Calculated properties

## monoclinic HfO2 (P21/c), Sn on Hf's site next to Y on Hf's site, charge 0, spin 1/2, about C1 symmetry, nucleus: O with 3 Hf at 2.05 to 2.13 Å, 2.74 Å from the atom with the most spin
r2SCAN on HSE06 geometries results
Voronoi spin population of the atom: 0.031 electrons